Computed values

α-cristobalite SiO2(101) with a single-silanol density of 4.9 nm⁻², band of the Zn-O stretch of O bonded to Hf and Zn (the higher in wavenumber of 2 such; one mode per cell) at the reacting site after the step Hf-O-H* + ZnEt2 → Hf-O-ZnEt* + C2H6 (earlier: HfCl4 binds at O-H and loses Cl as HCl, then H2O replaces the grafted group's Cl with OH, releasing HCl (three times)), computational cell 1.6 nm² in area
functional: DFT-PBEsol
remark: another conformer than in r2SCAN+rVV10; the product may have lower forms
average length of the stretching bonds: 1.847 Å